First-principles data

We ran HSE06 on the Nb_Zr–H_i pair in monoclinic zirconia (charge +1, spin 1/2, about C1 symmetry, nucleus: H with 1 O at 0.98 Å and 1 Nb at 2.34 Å, part of the defect, 2.34 Å from the atom with the most spin) and found that its ¹H principal hyperfine coupling constant (smallest in magnitude) is 10.2 MHz, its intermediate-magnitude principal value of the ¹H hyperfine tensor is 11.1 MHz and its strongest principal component of the ¹H hyperfine interaction is 26.9 MHz.